Simulation summary

r²SCAN on r²SCAN+rVV10 geometries run on clean (111) surface of iridium, Cl atom (bonded to 3 Ir of the surface) of reacted Si2Cl6 (split into Cl2Si (on Ir), Cl3Si (on Ir) and Cl (on Ir)), at a coverage of 0.98/nm² (remark: other products may be lower) finished: Bader charge on Cl in the ground state = -0.34 e, q_Bader(Cl) with the core hole (hole charge included) = 0.02 e, gain in QTAIM electron population of the adsorbate due to the core hole (exaggerates the charge transfer) = 0.71
r²SCAN on r²SCAN+rVV10 geometries run on clean (0001) surface of cobalt, Cl atom (bonded to 3 Co of the surface; one of 2 alike) of the adsorbed product of the step MoCl4* → MoCl3* + Cl* (earlier: MoCl5 dissociates at its bond to Cl), at a coverage of 1.19/nm² (remark: the product may have lower forms) finished: Bader charge on Cl in the ground state = -0.52 e, q_Bader(Cl) with the core hole (hole charge included) = -0.03 e, gain in QTAIM electron population of the adsorbate due to the core hole (exaggerates the charge transfer) = 0.63